{"compound": "NO/porous h-BN (one molecule, free-standing monolayer, one six-atom ring removed, one H on each of the 6 pore-edge atoms)", "system": "dissociated and chemisorbed", "method": "r2SCAN+rVV10", "remark": "bonds of the sheet break open; the molecule pulls one of the sheet's atoms from its place; one such state, which may not be the lowest", "minimum N(molecule)–H(membrane) separation [angstrom]": 1.03, "N-O distance between the molecule's formerly bonded atoms [Å]": 2.828, "largest atomic shift in the 2D host lattice [angstrom]": 1.70, "net spin magnetic moment μ_s [μB]": 1}